Simulation summary

RPBE predicts that the (11-3) surface of Y15Ga3TeS11 [P1] has a RPBE molecular adsorption energy of NH3 of -0.74 eV.
DFT-r2SCAN gives Ho1 Pt8 [I4/mmm] a shear modulus G of 78 GPa and an elastic modulus (E) of 211 GPa.
r2SCAN+rVV10 predicts that the (110) surface of Nb1 S4 Tl3 [I-43m] has a surface energy of 0.26 J/m².
DFT-HSE06 gives As1 Cu1 O4 Zn1 [R3] a V/N of 13.8 Å^3/atom.
r2SCAN+rVV10 predicts that La2YMgSiN5 [P-1] has a V/N of 13.8 Å^3/atom.
DFT-r2SCAN predicts that SnGeO4 [Cmmm] has a density of 6.62 g/cm3, a ΔE vs. competing phases of 51 meV/atom and a cohesive energy (E_coh) of 4.88 eV atom⁻¹.
DFT-r2SCAN gives the (112) surface of D023-ZrGa3 [I4/mmm] a work function Φ of 4.20 eV.
DFT-HSE06 gives CaLu2O4 [P4122] a computed Eg of 5.56 eV.